According to SevenNet-0 (machine-learned potential), CuInF4 in Cmmm has a mean atomic volume of 14.7 Å3/atom.

According to HSE06@PBE, Ga₈Se₅S₃ in P3m1, no. 156 ((0001) in-plane biaxial strain of +1%, no out-of-plane cell relaxation) has a theoretical direct band gap of 1.687 eV.